According to DFT-HSE06, orthorhombic La2O5Ti has a HSE06 BTE mean free path Λ50 at 50% thermal conductivity accumulation at room temperature of 19.7 nm and a relative weight of the four-phonon channel in the scattering of phonons that carry heat, from HSE06-based Boltzmann transport at room temperature of 10.2 %.
At the DFT-HSE06 level, InN2Sc3 in P6_3/mmc, hexagonal shows a HSE06 BTE mean free path Λ50 at 50% thermal conductivity accumulation at room temperature of 27.5 nm and a relative weight of the four-phonon channel in the scattering of phonons that carry heat, from HSE06-based Boltzmann transport at room temperature of 5.7 %.
At the DFT-HSE06 level, Ga2O4V in Imma, orthorhombic shows a HSE06 BTE mean free path Λ50 at 50% thermal conductivity accumulation at room temperature of 127.1 nm and a relative weight of the four-phonon channel in the scattering of phonons that carry heat, from HSE06-based Boltzmann transport at room temperature of 3.0 %.
At the DFT-HSE06 level, Cu3ZnV4O14 in P1 shows a HSE06 BTE mean free path Λ50 at 50% thermal conductivity accumulation at room temperature of 9.7 nm and a relative weight of the four-phonon channel in the scattering of phonons that carry heat, from HSE06-based Boltzmann transport at room temperature of 28.6 %.
At the DFT-HSE06 level, Al4O7Sn in Pmn2_1, orthorhombic shows a HSE06 BTE mean free path Λ50 at 50% thermal conductivity accumulation at room temperature of 81.7 nm and a relative weight of the four-phonon channel in the scattering of phonons that carry heat, from HSE06-based Boltzmann transport at room temperature of 10.3 %.
At the DFT-HSE06 level, spinel GeNi2O4 shows a HSE06 BTE mean free path Λ50 at 50% thermal conductivity accumulation at room temperature of 188.6 nm, a relative weight of the four-phonon channel in the scattering of phonons that carry heat, from HSE06-based Boltzmann transport at room temperature of 3.4 % and a HSE06 gain in phonon thermal conductivity at room temperature on removing isotope scattering of 3.1 %.
According to DFT-HSE06, NiWO4 in P2/c has a HSE06 BTE mean free path Λ50 at 50% thermal conductivity accumulation at room temperature of 30.4 nm and a relative weight of the four-phonon channel in the scattering of phonons that carry heat, from HSE06-based Boltzmann transport at room temperature of 3.8 %.
At the DFT-HSE06 level, CuO6Sr2Te in I4/m, tetragonal shows a HSE06 BTE mean free path Λ50 at 50% thermal conductivity accumulation at room temperature of 6.3 nm, a relative weight of the four-phonon channel in the scattering of phonons that carry heat, from HSE06-based Boltzmann transport at room temperature of 19.1 % and a HSE06 gain in phonon thermal conductivity at room temperature on removing isotope scattering of 0.3 %.
According to DFT-HSE06, Cu2O4Y in C2/c, monoclinic has a HSE06 BTE mean free path Λ50 at 50% thermal conductivity accumulation at room temperature of 72.0 nm and a relative weight of the four-phonon channel in the scattering of phonons that carry heat, from HSE06-based Boltzmann transport at room temperature of 2.6 %.
At the DFT-HSE06 level, schafarzikite-type MnO4Sb2 shows a HSE06 BTE mean free path Λ50 at 50% thermal conductivity accumulation at room temperature of 13.0 nm, a relative weight of the four-phonon channel in the scattering of phonons that carry heat, from HSE06-based Boltzmann transport at room temperature of 19.7 % and a HSE06 gain in phonon thermal conductivity at room temperature on removing isotope scattering of 0.6 %.
According to DFT-HSE06, CrO6Sc3 in R-3, rhombohedral has a HSE06 BTE mean free path Λ50 at 50% thermal conductivity accumulation at room temperature of 64.1 nm and a relative weight of the four-phonon channel in the scattering of phonons that carry heat, from HSE06-based Boltzmann transport at room temperature of 2.4 %.
According to DFT-HSE06, FOV in Pmn2_1, orthorhombic has a HSE06 BTE mean free path Λ50 at 50% thermal conductivity accumulation at room temperature of 26.6 nm, a relative weight of the four-phonon channel in the scattering of phonons that carry heat, from HSE06-based Boltzmann transport at room temperature of 4.2 % and a HSE06 gain in phonon thermal conductivity at room temperature on removing isotope scattering of 0.13 %.
At the DFT-HSE06 level, Ba2O7Ta2 in Cmcm, orthorhombic shows a HSE06 BTE mean free path Λ50 at 50% thermal conductivity accumulation at room temperature of 6.8 nm, a mean phonon thermal conductivity κph at room temperature for isotopically pure material (Boltzmann transport, HSE06) of 3.38 W m⁻¹ K⁻¹ and a relative weight of the four-phonon channel in the scattering of phonons that carry heat, from HSE06-based Boltzmann transport at room temperature of 7.5 %.
According to DFT-HSE06, CuO3Sr2 in Immm, orthorhombic has a HSE06 BTE mean free path Λ50 at 50% thermal conductivity accumulation at room temperature of 27.6 nm and a relative weight of the four-phonon channel in the scattering of phonons that carry heat, from HSE06-based Boltzmann transport at room temperature of 5.5 %.
According to DFT-HSE06, MnO6Se2 in P2_1/c, monoclinic has a HSE06 BTE mean free path Λ50 at 50% thermal conductivity accumulation at room temperature of 70.1 nm, a relative weight of the four-phonon channel in the scattering of phonons that carry heat, from HSE06-based Boltzmann transport at room temperature of 8.5 % and a HSE06 lattice thermal conductivity for 50 nm grains normalized to the bulk value at room temperature of 46.2 %.
At the DFT-HSE06 level, Y6C2O2N in C2/m shows a HSE06 BTE mean free path Λ50 at 50% thermal conductivity accumulation at room temperature of 48.8 nm and a relative weight of the four-phonon channel in the scattering of phonons that carry heat, from HSE06-based Boltzmann transport at room temperature of 5.6 %.